Simulation summary

compound; case; functional; remark; result
zircon-type ZrSiO4; P_Si center, charge +1, D2d symmetry, local vibrational mode: the only one; r2SCAN; "its lab check passed, but had no case like this; may lie within the host's longitudinal optical band"; harm. freq. 1130 cm^-1
reaction Pt(MeCp)(CH3)3(g) + CH3CH2OH(g) → Pt(s) + cyclo[C(CH2)CHCHCHCH](g) + CH3CHO(g) + 3 CH4(g); -; optB88-vdW//rev-vdW-DF2; this method missed its lab check, putting depositions too far uphill; "electronic energy change of the reaction, ΔE -1.14 eV; free energy of reaction, ΔG_r, at 200 °C and a partial pressure of 1 bar for each gas -3.26 eV; free energy of reaction, ΔG_r, at 300 °C and a partial pressure of 1 bar for each gas -3.64 eV; free energy of reaction, ΔG_r, at 400 °C and a partial pressure of 1 bar for each gas -4.02 eV"
amorphous indium zinc oxide with an atomic In:Zn ratio of 1:3; "O atom (neighbours Zn at 1.81 Å (which has 3 O), Zn at 1.88 Å (4 O), Zn at 2.06 Å (4 O), Zn at 2.07 Å (4 O); 2.76 Å from the defect) at an O vacancy (charge +2; the missing O was bonded to 1 In and 3 Zn; nearest metals Zn at 2.4 Å, In at 2.4 Å, Zn at 2.5 Å, Zn at 2.7 Å and Zn at 2.9 Å), broadening = 1 eV, energy calibrated to expt. ZnO peak"; r2SCAN with a full core hole; "not checked against measurements; a learned potential made the glass"; "maximum cross-section σ_max of the 1st of 2 O K-edge absorption peaks 1.12 Mb; O K-edge XAS intensity at the top of peak 2 of 2 (as a cross section) 0.40 Mb"
amorphous-phase Ga2O3; "O atom (neighbours Ga at 1.84 Å (which has 4 O), Ga at 1.86 Å (4 O), Ga at 1.87 Å (3 O); 2.72 Å from the defect) at interstitial H (charge -1; as H on metal; nearest metals Ga at 1.5 Å, Ga at 2.6 Å, Ga at 2.6 Å, Ga at 2.7 Å and Ga at 3.4 Å)"; HSE06 ΔSCF on r2SCAN geometries; "not checked against measurements; a learned potential made the glass; usually not the lowest form at this charge; without the cell's charged background, about 0.2 eV higher per unit of positive charge"; core-electron binding energy shift ΔCEBE of O 1s from the O mean in the defect-free film 0.08 eV